Compound; Case; Functional; Remark; Integrated s spin density within the atom's PAW sphere [electrons]
a-InGaZnO4 (low density, 4.75 g/cc); "H atom (neighbours Zn at 1.74 Å (which has 3 O); nearest O at 2.33 and 2.54 Å) with the most spin in its sphere at interstitial H (charge 0; as H on metal; nearest metals Zn at 1.7 Å, In at 2.6 Å, In at 2.8 Å, In at 3.0 Å and Ga at 3.2 Å)"; HSE06 on r²SCAN geometries; "a learned potential made the glass; the structure isn't a minimum in HSE06; this form is never the stable one in HSE06"; 0.287